antipolar orthorhombic (Pbca) HfO2 with Sr on 3.12% of cation sites, compensating vacancies on 1.56% and uncompensated vacancies on 3.12% of O sites (σ = 0, single SQS configuration, Hf31SrO61) was studied in r2SCAN+rVV10, where its average AIM (Bader) charge of Sr equals 1.57 e, its average AIM (Bader) charge of Hf equals 2.64 e and its average AIM (Bader) charge of O equals -1.37 e.